Simulation summary

trigonal CHfN2Zr2 (P-3m1) was studied in PET-OMat-S (machine-learned potential), where its shear modulus (Hill average) equals 148.3 GPa, its Young's modulus (Hill average) equals 365.9 GPa, its elastic constant C11 equals 426.9 GPa, its elastic constant C12 equals 128.4 GPa, its elastic constant C13 equals 138.9 GPa and its elastic constant C33 equals 393.6 GPa.
cubic Fe3Mo (Fm-3m) was studied in SevenNet-0 (machine-learned potential), where its shear modulus (Hill average) equals 55.10 GPa, its Young's modulus (Hill average) equals 151.4 GPa, its highest zone-centre vibration of the computed cell equals 251.2 cm⁻¹, its energy of mixing from Mo and Fe in the Im-3m structure equals -13.58 meV/atom and its Poisson's ratio (Hill average) equals 0.374.